V_Al on the Al/Rh-terminated (211) surface of CsCl-type RhAl, unreconstructed surface / PBEsol (remark: not checked against measurements; this ideal face wouldn't be stable in equilibrium) / effective formation energy with chemical potentials set by the stoichiometric bulk crystal at 300 °C: 1.28 eV
rhombohedral Al-Mo compound Al₅Mo (space group #167), V_AlV_Mo / r²SCAN (remark: this method missed its lab check on diffusion in compounds; uses lower magnetic states in which it wasn't relaxed) / effective energy of formation of the defect at 300 °C, stoichiometric crystal: 2.06 eV
orthorhombic lutetium silicide LuSi (space group #63), interstitial Si / PBEsol (remark: not checked against measurements) / effective energy of formation of the defect at 300 °C, stoichiometric crystal: 3.11 eV
Al2La (space group Fd-3m), La on Al's site paired with one Al vacancy / PBEsol (remark: the same calculation in r2SCAN missed its lab check on diffusion in compounds) / effective energy of formation of the defect at 300 °C, stoichiometric crystal: 2.65 eV
Os vacancy at the Al-terminated OsAl(100) surface (CsCl structure), without reconstruction, thermodynamically most stable termination / RPBE (remark: not checked against measurements; uses lower magnetic states in which it wasn't relaxed) / effective formation energy with chemical potentials set by the stoichiometric bulk crystal at 300 °C: 0.86 eV
Mo adatom on Al-terminated A15 Mo3Al(110), without reconstruction, thermodynamically most stable termination / RPBE (remark: not checked against measurements; uses lower magnetic states in which it wasn't relaxed; this ideal face wouldn't be stable in equilibrium) / effective formation energy with chemical potentials set by the stoichiometric bulk crystal at 300 °C: 0.90 eV
tetragonal Ru-Al compound Ru₂Al₃ (space group #139), Ru–vacancy pair on the Al sublattice / RPBE (remark: the same calculation in r2SCAN missed its lab check on diffusion in compounds; its lowest form is Ru vacancy plus 2 × Ru on Al's site; uses lower magnetic states in which it wasn't relaxed) / effective energy of formation of the defect at 300 °C, stoichiometric crystal: 3.13 eV
the Al adatom on Al/Ni-terminated D513 Ni2Al3(11-20), ideal cut / RPBE (remark: not checked against measurements; its lowest form is Al on Ni's site plus Ni adatom; this ideal face wouldn't be stable in equilibrium) / effective formation energy with chemical potentials set by the stoichiometric bulk crystal at 300 °C: -0.36 eV
orthorhombic nickel silicide Ni₂Si (space group #62), interstitial Si / r²SCAN (remark: not checked against measurements; its lowest form is Si on Ni's site plus Ni interstitial) / effective energy of formation of the defect at 300 °C, stoichiometric crystal: 4.27 eV / binding energy (positive if bound) for Si on Ni's site and Ni interstitial: 1.53 eV
Si adatom on the mixed Hf/Si-terminated Hf₂Si(211) surface (CuAl₂ structure), without reconstruction, thermodynamically most stable termination / PBEsol (remark: not checked against measurements; this ideal face wouldn't be stable in equilibrium) / effective formation energy with chemical potentials set by the stoichiometric bulk crystal at 300 °C: 0.09 eV
cubic nickel silicide Ni₃Si (space group #221), V_NiV_Si / PBEsol (remark: the same calculation in r2SCAN missed its lab check on diffusion in compounds; uses lower magnetic states in which it wasn't relaxed) / effective energy of formation of the defect at 300 °C, stoichiometric crystal: 3.85 eV
V_Sc on the Sc/Si-terminated (010) surface of CrB-type ScSi, without reconstruction, thermodynamically most stable termination / RPBE (remark: not checked against measurements) / effective formation energy with chemical potentials set by the stoichiometric bulk crystal at 300 °C: 0.53 eV
Cu_ad on Al/Cu-terminated C2/m-CuAl(100), ideally cleaved surface, lowest-energy termination, cell angle β = 125° / r²SCAN (remark: not checked against measurements; a lower form of the defect may exist; this ideal face wouldn't be stable in equilibrium) / effective formation energy with chemical potentials set by the stoichiometric bulk crystal at 300 °C: 0.85 eV
vacancy on the Al sublattice at the Al-terminated (103) facet of D0_22-ordered Al₃Ti, without reconstruction, thermodynamically most stable termination / PBEsol (remark: not checked against measurements; this ideal face wouldn't be stable in equilibrium) / effective formation energy with chemical potentials set by the stoichiometric bulk crystal at 300 °C: 0.12 eV
hexagonal Al-Y compound Al₃Y (space group #194), Y–vacancy pair on the Al sublattice / r²SCAN (remark: this method missed its lab check on diffusion in compounds) / effective energy of formation of the defect at 300 °C, stoichiometric crystal: 3.63 eV
trigonal Pd-Al compound Pd₂Al₃ (space group #164), Pd–vacancy pair on the Al sublattice / r²SCAN (remark: this method missed its lab check on diffusion in compounds; its lowest form is 2 × Al vacancy plus Pd interstitial) / effective energy of formation of the defect at 300 °C, stoichiometric crystal: 4.08 eV
Si adatom on Mo/Si-terminated A15 Mo3Si(211), without reconstruction, thermodynamically most stable termination / RPBE (remark: not checked against measurements; this ideal face wouldn't be stable in equilibrium) / effective formation energy with chemical potentials set by the stoichiometric bulk crystal at 300 °C: -0.52 eV
tetragonal Al-V compound Al₃V (space group #139), complex of one Al atom on an V site and one V vacancy, D0_22 structure / RPBE (remark: the same calculation in r2SCAN missed its lab check on diffusion in compounds; uses lower magnetic states in which it wasn't relaxed) / effective energy of formation of the defect at 300 °C, stoichiometric crystal: 2.93 eV
tetragonal zirconium silicide Zr₂Si (space group #140), Si–vacancy pair on the Zr sublattice / r²SCAN (remark: this method missed its lab check on diffusion in compounds; its lowest form is Si vacancy plus 2 × Si on Zr's site; uses lower magnetic states in which it wasn't relaxed) / effective energy of formation of the defect at 300 °C, stoichiometric crystal: 5.71 eV
hexagonal vanadium silicide VSi₂ (space group #180), interstitial Si / PBEsol (remark: not checked against measurements) / effective energy of formation of the defect at 300 °C, stoichiometric crystal: 4.64 eV
the Al adatom on Al-terminated P6/mmm Zr4Al3(0001), ideal cut, lowest-energy termination / PBEsol (remark: not checked against measurements; uses lower magnetic states in which it wasn't relaxed) / effective formation energy with chemical potentials set by the stoichiometric bulk crystal at 300 °C: 1.39 eV
single aluminum adatom on the aluminum/zirconium-terminated (111) face of CrB-structured ZrAl, without reconstruction, thermodynamically most stable termination / RPBE (remark: not checked against measurements; uses lower magnetic states in which it wasn't relaxed) / effective formation energy with chemical potentials set by the stoichiometric bulk crystal at 300 °C: 0.55 eV
Si surface vacancy on MnP-structured IrSi(010) with mixed Ir–Si termination, unreconstructed surface / PBEsol (remark: not checked against measurements; the perfect crystal would probably distort at 0 K; this ideal face wouldn't be stable in equilibrium; the crystal distorts easily, so it may depend on the cell; may not be converged with the cell's size) / effective formation energy with chemical potentials set by the stoichiometric bulk crystal at 300 °C: 0.67 eV
Si adatom on Si/Ti-terminated C54 TiSi2(100), ideal cut, with a the shortest axis and c the longest / r²SCAN (remark: not checked against measurements; this ideal face wouldn't be stable in equilibrium) / effective formation energy with chemical potentials set by the stoichiometric bulk crystal at 300 °C: -1.26 eV